First-principles data

Formula; Symmetry; Method; Result
Rb4AgCu3F12; I4/mmm; r²SCAN; "energy above the convex hull 5 meV per atom; crystal binding energy relative to isolated atoms 3.72 eV atom⁻¹; ρ_calc 4.95 g cm⁻³"
C₆H₇BrN₂O₂; Fdd2; r²SCAN; band gap Eg neglecting spin-orbit coupling (r2SCAN) 2.25 eV
Y₆PdSi₂; P6̄2m; r²SCAN; "ε1 at 633 nm 2.2; dielectric loss factor ε″ at 633 nm wavelength 12"
Mn₃Sb(PO₄)₄; Cm; r²SCAN+U; "mean Bader charge on manganese atoms 1.83 e; mean Bader charge on antimony atoms 2.66 e; mean Bader charge on phosphorus atoms 3.87 e; mean Bader charge on oxygen atoms -1.48 e"
MoSb; P4/nmm; r²SCAN+rVV10; "reflectance (λ = 450 nm) 54 %; reflectance (λ = 550 nm) 54 %; reflectance (λ = 633 nm) 58 %; reflectance (λ = 650 nm) 58 %"
LiSn₃I₈; R3̄m; r²SCAN+rVV10; "free-carrier plasma frequency 1.23 eV; root mean square (RMS) electron velocity on the Fermi surface 1.60 ×10⁵ m/s; ρ·λ 58.4 ×10⁻¹⁶ Ω m²; lowest free-carrier plasma energy 1.17 eV; highest plasma frequency ωp in any direction 1.33 eV; ρ0λ along the best axis 57.5 ×10⁻¹⁶ Ω m²"
NbRhZn; P6₃/mmc; r²SCAN; "color coordinate L* 83; a* (CIELAB colour) -2; colour coordinate b* 1; CIELAB chroma C* 2"
Ba₅BiP₂; I4/mcm; r²SCAN+rVV10; cell volume per atom 38.1 Å³/atom
Ba₂MnAs₂; Ibam; r²SCAN+rVV10; bulk modulus 43 GPa
MgMnRhCu; I4̄m2; r²SCAN; "Mn 3d PDOS per atom integrated over occupied states 5.5; barycentre of the filled part of the Mn 3d band referenced to the Fermi energy -3.28 eV; Rh 4d PDOS per atom integrated over occupied states 8.8; barycentre of the filled part of the Rh 4d band referenced to the Fermi energy -2.64 eV; Cu 3d PDOS per atom integrated over occupied states 9.8; barycentre of the filled part of the Cu 3d band referenced to the Fermi energy -3.37 eV"
TiTaPdPt; P4mm; r²SCAN; bulk modulus 202 GPa
Cu₆TaNbTe₈; P4̄m2; r²SCAN+rVV10; enthalpy of formation -0.31 eV atom⁻¹